Simulation summary

We ran DFT-LDA on hexagonal Al3CuZr3Si2 (10-10) [P-62m] (17.4 Å film) and found that its workfunction is 3.8 eV. When tetragonal RuTa8 [I4/mmm] is calculated with BEEF-vdW, the calculated E_g is 0.0 eV. We ran r²SCAN on hexagonal Ga3NiRu2Zr3 (10-10) [P-62m] (12.3 Å film) and found that its workfunction is 4.0 eV. When orthorhombic IrLaCa2 (0 1 0) [Pnma] (14.4 Å film) is calculated with r²SCAN+SOC, the density of electronic states g(E) within roughly 0.2 eV on either side of the Fermi level is 0.795 states/eV per atom. When tetragonal Hg2CuBS4 (1 0 0) [I-4] (10.9 Å film) is calculated with HSE12+SOC, the calculated E_g is 1.6 eV. When trigonal Au2NiSc3 (10-10) [P-3m1] (8.0 Å film) is calculated with r²SCAN, the workfunction is 3.4 eV. We ran DFT-LDA on a Cl_Se center (site 1 of 2) in trigonal HgCd2SeTe2 [P3m1] (1 in 6) and found that its calculated ε(lowest unoccupied) − ε(highest occupied) is 0.000 eV. When tetragonal CoTa2Hf2Zr [I-4m2] is calculated with GGA-PBEsol, the atomic volume is 18 Å³/atom. When the (100) surface of Gd2S3-type Sc2O3 [Pnma] (11.2 Å film) is calculated with HSE, the surface energy is 0.7 J m-2. When orthorhombic ordered Ta0.5Nb0.5Au (0 1 0) [Cmm2] (6.3 Å film) is calculated with PET-OMat-S (machine-learned potential), the surface energy is 1.7 J m-2. We ran GGA-PBEsol on the (10-10) surface of Y3PtIn5 [P-62m] (19.2 Å film) and found that its density of electronic states g(E) within roughly 0.2 eV on either side of the Fermi level is 0.474 states/eV per atom. When a Sr_Rb center (site 1 of 2) in rhombohedral BiInRb2Br6 [R3] (1 in 6) is calculated with r²SCAN, the total spin magnetic moment of the cell is 1 μ_B and the maximum local spin moment is 0.387 μ_B. When orthorhombic ordered ZnGa1.5Al1.5 (0 1 0) [Immm] (9.9 Å film) is calculated with GGA-PBEsol (remark: doubtful), the density of electronic states g(E) within roughly 0.2 eV on either side of the Fermi level is 0.375 states/eV per atom. We ran MS0 on hexagonal SnIrCa (10-10) [P-62m] (18.6 Å film) and found that its workfunction is 2.9 eV. When the (101) surface of TaRu5Si4 [P4/mmm] (8.6 Å film) is calculated with r²SCAN, the surface energy is 2.8 J m-2. We ran GGA-PBEsol on monoclinic Y6AsBi5 [C2/m] and found that its atomic volume is 29 Å³/atom.